Computed values

At the HISS level, gallium on the silicon site near the SiO$_2$/Si$_3$N$_4$ interface (1.1 Å into the amorphous SiO2 from interface 2, at a site bonded to 1 N + 3 O, Fermi level at the VBM of amorphous Si3N4, against α-Ga and Si) (remark: one site in one model; a hybrid's energy for a metal is a doubtful reference; not checked against measurements) shows a defect formation energy E$_f$ for q = 0 of 4.67 eV and a defect formation energy E$_f$ for q = -1 of 5.20 eV.
According to HSE06, the In_P point defect near the Al$_2$O$_3$/In-terminated InP(001) heterointerface (7.8 Å into the InP from interface 2, the lower cation-terminated (001) face of InP against Al2O3, at a site bonded to 4 In, Fermi level at the VBM of InP, against tetragonal In and black P) (remark: one site in one model; a hybrid's energy for a metal is a doubtful reference; not checked against measurements) has a defect formation energy E$_f$ for q = +2 of 2.03 eV, a defect formation energy E$_f$ for q = +1 of 2.39 eV, a defect formation energy E$_f$ for q = 0 of 2.98 eV, a defect formation energy E$_f$ for q = -1 of 3.92 eV and a defect formation energy E$_f$ for q = -2 of 5.29 eV.
According to optB88-vdW//rev-vdW-DF2, cyclo[CCH$_2$CH$_2$CHCHCH$_2$CH$_2$CH] on Ir(111) at a preadsorbed N coverage of 3.7 nm⁻² (1.61 nm² surface supercell) (remark: the same calculation in rev-vdW-DF2 missed its lab check on clean surfaces) has a formation energy relative to CH$_4$(g) and H$_2$(g) of 6.52 eV.
At the HSE06 level, nitrogen substituting for oxygen near the interface of amorphous Al$_2$O$_3$ on amorphous InGa$_3$Zn$_2$O$_8$ (1.8 Å into the amorphous Al2O3 from interface 1, at a site bonded to 2 Al + 1 Ga, Fermi level at the VBM of amorphous InGa3Zn2O8, against N2 molecules and O2 molecules) (remark: one site in one model; includes a wider rearrangement of the stack; not converged with the cell's size; not checked against measurements) shows a defect formation energy E$_f$ for q = +3 of -0.11 eV.
At the HSE06 level, an O vacancy in the near-interface region of amorphous Al$_2$O$_3$ on (001)-oriented bixbyite In$_2$O$_3$ (3.1 Å into the amorphous Al2O3 from interface 2, at a site bonded to 3 Al, Fermi level at the VBM of bixbyite In2O3, against O2 molecules) (remark: one site in one model; not checked against measurements) shows a defect formation energy E$_f$ for q = +1 of 2.85 eV and a defect formation energy E$_f$ for q = 0 of 6.17 eV.
According to rev-vdW-DF2, SiHI$_2$ on the Si-terminated (110) surface of Mo$_3$Si precovered with 5.9 O/nm² (1.35 nm² surface supercell) (remark: this method missed its lab check on clean surfaces; the layer rearranges into a higher form than its reference, and a lower one may exist) has an E$_{form}$ (ref. HI(g), SiH$_4$(g), H$_2$(g)) of -3.02 eV.
At the r²SCAN level, hafnium substituting for aluminum near the interface of amorphous HfO$_2$ on amorphous Al$_2$O$_3$ (1.1 Å into the amorphous Al2O3 from interface 1, at a site bonded to 5 O, Fermi level at the VBM of amorphous HfO2, against hcp Hf and fcc Al) (remark: one site in one model; not checked against measurements) shows a defect formation energy E$_f$ for q = +1 of -3.66 eV and a defect formation energy E$_f$ for q = 0 of 0.73 eV.
According to HSE06 (relaxed in HSE06), oxygen vacancy (V_O) in amorphous indium tin oxide with In:Sn = 1:1 (average over sites, Fermi energy at the conduction band bottom, with respect to ½O$_2$) (remark: a learned potential made the glass; not checked against measurements) has an E^f (q = +2) of 2.23 eV.